Simulation summary

Task: estimate the DD-RSH-CAM result for the point defect Zr<sub>Ge</sub> in hexagonal germanium dioxide (remark: a charge may not be stable).
Answer: classical electron capture barrier for charge state +1 1.22 eV

Task: estimate the DD-RSH-CAM result for the point defect Pd<sub>Mo</sub> in 2H-molybdenum disulfide (P6<sub>3</sub>/mmc) (remark: a less sure level; a lower state may be missing).
Answer: classical electron capture barrier for charge state 0 0.89 eV and free-to-bound emission peak (radiative electron capture, initial q = 0) 0.70 eV